According to PBEsol, AlGeP (#156) has a polycrystalline transverse sound velocity of 3.720 km/s and a Debye temperature derived from elastic moduli of 443.8 K.
At the PBEsol level, ordered Mg0.2Cd0.8Se0.2Te0.8 (#44) shows a polycrystalline transverse sound velocity of 1.590 km/s and a Debye temperature derived from elastic moduli of 166.5 K.
According to PBEsol, SrScAgS3 (#63) has a polycrystalline transverse sound velocity of 2.566 km/s and a Debye temperature derived from elastic moduli of 311.1 K.
According to SevenNet-0 (machine-learned potential), Ba4CuAuO4Cl2 (#12) has a polycrystalline transverse sound velocity of 1.717 km/s and a Debye temperature derived from elastic moduli of 193.8 K.
According to PET-OMAD-S (machine-learned potential), ScTi (#51) has a polycrystalline transverse sound velocity of 2.581 km/s and a Debye temperature derived from elastic moduli of 318.4 K.
At the PBEsol level, CdBe3S3Se (#25) shows a polycrystalline transverse sound velocity of 3.342 km/s and a Debye temperature derived from elastic moduli of 429.8 K.
According to PBEsol, Sn4Se7S (R3m) has a polycrystalline transverse sound velocity of 1.967 km/s and a Debye temperature derived from elastic moduli of 219.2 K.
At the PBEsol level, Al4BP5 (#119) shows a polycrystalline transverse sound velocity of 4.597 km/s and a Debye temperature derived from elastic moduli of 575.6 K.
According to PBEsol, BeCu2SnSe3S (#1) has a polycrystalline transverse sound velocity of 2.417 km/s and a Debye temperature derived from elastic moduli of 295.3 K.
According to PBEsol, ordered BeZn0.5Cd0.5S2 (#7) has a polycrystalline transverse sound velocity of 3.210 km/s and a Debye temperature derived from elastic moduli of 410.4 K.
According to PBEsol, CrRu2Pb (#166) has a polycrystalline transverse sound velocity of 2.743 km/s and a Debye temperature derived from elastic moduli of 368.4 K.
According to EAM (force field), NiPt5Fe2 (#139) has a polycrystalline transverse sound velocity of 1.955 km/s and a Debye temperature derived from elastic moduli of 276.6 K.
According to PBEsol, Co5Al4Ge (#123) has a polycrystalline transverse sound velocity of 3.741 km/s and a Debye temperature derived from elastic moduli of 552.3 K.
According to PBEsol, Al3PAs2 (#186) has a polycrystalline transverse sound velocity of 3.491 km/s and a Debye temperature derived from elastic moduli of 413.0 K.
According to PET-MAD-S 1.6 (machine-learned potential), ordered In0.8Al0.2N (#44) has a polycrystalline transverse sound velocity of 3.204 km/s and a Debye temperature derived from elastic moduli of 438.2 K.
At the r2SCAN level, HfPdSi (#12) shows a polycrystalline transverse sound velocity of 2.845 km/s and a Debye temperature derived from elastic moduli of 374.4 K.
At the HSE06 level, Ti3Mo (#71) shows a polycrystalline transverse sound velocity of 3.156 km/s and a Debye temperature derived from elastic moduli of 412.7 K. When Ti0.75Mo0.25 (alloy, bcc (β), Im-3m) is measured, the Debye temperature is 320 K (calorimetric, low-temperature specific heat).
At the PBEsol+D3(BJ)-ATM level, Na2YScTe4 (#10) shows a polycrystalline transverse sound velocity of 2.141 km/s and a Debye temperature derived from elastic moduli of 233.5 K.
At the PBEsol level, Ba4AsBr2Cl3 (#44) shows a polycrystalline transverse sound velocity of 1.661 km/s and a Debye temperature derived from elastic moduli of 166.0 K.
At the r2SCAN level, CrB-type zirconium monosilicide shows a polycrystalline transverse sound velocity of 4.144 km/s and a Debye temperature derived from elastic moduli of 525.4 K.
At the PBEsol level, Cu2TlBSe4 (#82) shows a polycrystalline transverse sound velocity of 2.034 km/s and a Debye temperature derived from elastic moduli of 247.6 K.
At the rigid-ion Morse (force field) level, ordered Sr1.5Ca0.5Si0.5Ge0.5O4 (#5) shows a polycrystalline transverse sound velocity of 2.599 km/s and a Debye temperature derived from elastic moduli of 348.0 K.
According to MACE-MPA-0 (machine-learned potential), BeAg2SnTe2Se2 (C2) has a polycrystalline transverse sound velocity of 1.588 km/s and a Debye temperature derived from elastic moduli of 175.4 K.
At the PET-OMAD-S (machine-learned potential) level, Ca2Al4SeS7 (Pm) shows a polycrystalline transverse sound velocity of 2.975 km/s and a Debye temperature derived from elastic moduli of 352.9 K.